Simulation summary

crystal  symmetry  system  functional  remark  result
OH(ads) on Rh(111) (1.9 CH3C5H4/nm² preadsorbed)  -  1.57 nm² surface supercell  optB88-vdW//rev-vdW-DF2  the same calculation in rev-vdW-DF2 missed its lab check on clean surfaces  energy of formation from H2O(g) and H2(g) -0.08 eV
beta-Ga2O3  C2/m  Cr_Ga defect, Ga octahedral site, q=+1, 2 unpaired spins, no phonon scattering by free carriers, 1E20 cm-3, average over directions  r2SCAN + T-matrix and Boltzmann transport  this method missed its lab check on dopants that give free carriers; the defect's scattering is probably a little low; leaves out scattering by the defect's spin or reorientation; the change in the bonds probably reaches beyond the atoms calculated  200 K lattice thermal conductivity 26.8 W/(m K); 400 K lattice thermal conductivity 12.4 W/(m K); 600 K lattice thermal conductivity 8.17 W/(m K)